DFT results

rev-vdW-DF2//r2SCAN+rVV10 run on bare Ru(0001), bis(cyclopentadienyl)nickel adsorbed on a full inhibitor layer of aniline (bound by aniline → C6H6N* + ½ H2; 1.9 per nm²), less one molecule per cell,, 1.57 nm² cell (remark: not checked against measurements) finished: E_ads of the molecule (negative = bound) = -3.22 eV
transition-state theory on HSE06-D3(BJ)//r2SCAN+rVV10 run on OH-terminated amorphous SiO2 (4.1 OH nm⁻²), reaction Ir(MeCp)(chd) → Ir(MeCp)* + chd (Ir(MeCp)(chd) = (1,3-cyclohexadiene)(methylcyclopentadienyl)iridium), supercell area 1.45 nm², p_gas = 10 Pa (remark: r2SCAN+rVV10 missed its lab check on sticking probabilities; one patch of a glass that a learned potential made; the adsorbed product is no minimum; the products lie above the transition state; the slab has a lower form; with estimated vibrations) finished: log10 of net reaction events per site per second at 150 °C, disregarding competing reactions = -34.3, log10 of net reaction events per site per second at 250 °C, disregarding competing reactions = -26.9, log10 of net reaction events per site per second at 350 °C, disregarding competing reactions = -21.9, log10 of net reaction events per site per second at 450 °C, disregarding competing reactions = -18.3
r2SCAN+rVV10 run on bare TiN(100), reaction MoCl5 → MoCl4* + Cl* at a full inhibitor layer of CF3C2H4SH (bound by CF3C2H4SH → C3H4SF3* + ½ H2; 5.6 per nm²), less one molecule per cell,, 1.78 nm² cell (remark: not checked against measurements) finished: energy of the transition state with respect to the separated reactants = 0.39 eV, ETS(inhibited) − ETS(uninhibited), each at its best site = 6.02 eV
optB88-vdW//r2SCAN+rVV10 run on OH-terminated amorphous HfO2 (6.7 OH nm⁻²), reaction FC6H4NH2* → FC6H4NH2 at a full inhibitor layer of FC6H4NH2 (bound by FC6H4NH2 + OH* → C6H5NF* + H2O; 3.3 per nm²), supercell area of 1.19 nm² (remark: r2SCAN+rVV10 missed its lab check on layers' densities and losses; one patch of a glass that a learned potential made) finished: ΔE_rxn to the adsorbed products = -0.06 eV, ΔE_rxn to the separated products = 1.33 eV, energy required to desorb the gaseous product = 1.40 eV
transition-state theory on rev-vdW-DF2//r2SCAN+rVV10 run on clean (110) surface of tungsten, bis(diethylamino)silane adsorbed on a full inhibitor layer of aniline (bound by aniline → C6H6N* + ½ H2; 2.7 per nm²), supercell area 1.48 nm², p_gas = 10 Pa (remark: not checked against measurements; with estimated vibrations) finished: log10 θeq of the intact molecule at 250 °C, neglecting reactions = -8.4
transition-state theory on rev-vdW-DF2//r2SCAN+rVV10 run on amorphous Al2O3 with 7.2 OH per nm², reaction MoF6 → MoF5* + F* at a full inhibitor layer of butylphosphonic acid (bound by BuPO3H2 + OH* → PC4H10O3* + H2O; 5.4 per nm²), less one molecule per cell,, 1.11 nm² cell, gas at 10 Pa (remark: not checked against measurements; a higher saddle may lie on the way; an unconfirmed saddle; one patch of a glass that a learned potential made; the product can fall back, so it assumes a further step that takes 1 s; the reference layer relaxed to a lower form; the slab has a lower form; with estimated vibrations) finished: log10 of net reaction events per site per second at 250 °C, disregarding competing reactions = -7.2
transition-state theory on ωB97M-V//r2SCAN+rVV10 run on 2×1-reconstructed Ge(100) with both atoms of each dimer terminated by one H apiece, reaction Ge-H* + Si2H6 → Ge-SiH2(SiH3)* + H2, supercell area 1.28 nm², p_gas = 10 Pa (remark: r2SCAN+rVV10 missed its lab check on sticking probabilities; other bonds change too) finished: Ea(from adsorbed state, 250 °C) in the Arrhenius rate law = 2.28 eV, log k (base 10, k in s⁻¹) for the surface reaction from the adsorbed state at 250 °C = -8.8, log kb (base 10, backward reaction, s⁻¹) at 250 °C = -11.1, log10 of the reaction probability at 250 °C = -20.5
rev-vdW-DF2//r2SCAN+rVV10 run on amorphous Si3N4 with 4.3 NH2 and 4.3 NH per nm², reaction Ru(acac)2(CO)2 → RuC12H14O6* (in which the surface's Si-N bond parts; Ru(acac)2(CO)2 = bis(acetylacetonato)dicarbonylruthenium), 2.33 nm² cell (remark: not checked against measurements; its edge-sharing tetrahedra may be unusually reactive; one patch of a glass that a learned potential made; the slab has a lower form) finished: reaction energy from the separated reactants to the adsorbed products = -0.65 eV
transition-state theory on optB88-vdW//r2SCAN+rVV10 run on amorphous Si2N2O functionalized with NH2 at 1.7/nm², OH at 3.4/nm² and NH at 3.4/nm², reaction O-H* + Hf(MeCp)2Me(OMe) → O-Hf(MeCp)2Me* + MeOH (Hf(MeCp)2Me(OMe) = methoxo(methyl)bis(methylcyclopentadienyl)hafnium), supercell area 1.18 nm², p_gas = 10 Pa (remark: r2SCAN+rVV10 missed its lab check on sticking probabilities; its edge-sharing tetrahedra may be unusually reactive; one patch of a glass that a learned potential made; the slab has a lower form) finished: Ea(from adsorbed state, 250 °C) in the Arrhenius rate law = 0.63 eV, log k (base 10, k in s⁻¹) for the surface reaction from the adsorbed state at 250 °C = 5.1, log kb (base 10, backward reaction, s⁻¹) at 250 °C = 12.8, log10 of the reaction probability at 250 °C = -1.6
rev-vdW-DF2//r2SCAN+rVV10 run on half-monolayer Cl adsorbed in the fourfold hollows of Cu(100) (c(2×2) overlayer), reaction Mo(CO)6 → Mo(CO)5* + CO* (and then CO leaves to the gas), supercell area of 1.01 nm² (remark: r2SCAN+rVV10 missed its lab check on barriers) finished: activation energy Ea referenced to the adsorbed state = 1.47 eV, energy of the transition state with respect to the separated reactants = 1.15 eV
RPBE//r2SCAN+rVV10 run on clean c-TaN(100), distorted, reaction Ru(EtCp)(NC4H4) → Ru(EtCp)* + NC4H4* (Ru(EtCp)(NC4H4) = (ethylcyclopentadienyl)(pyrrolyl)ruthenium), supercell area of 1.54 nm² (remark: not checked against measurements; a structure isn't fully relaxed; its electronic state is in doubt; the ideal slab's distortion is peculiar to this cell) finished: reaction energy from the separated reactants to the adsorbed products = -1.01 eV
optB88-vdW//r2SCAN+rVV10 run on bare CoSi2(111) slab with a Si-Co-Si top trilayer, reaction [C6H6N]* + Ru(tmm)(CO)3 → [C6H6N]Ru(tmm)(CO)2* + CO (Ru(tmm)(CO)3 = tricarbonyl(trimethylenemethane)ruthenium) at a full inhibitor layer of aniline (bound by aniline → C6H6N* + H*; 3.6 per nm²), supercell area of 1.10 nm² (remark: not checked against measurements; from a constrained structure, not a true saddle) finished: energy of the transition state with respect to the separated reactants = 4.46 eV, activation energy Ea referenced to the adsorbed state = 5.23 eV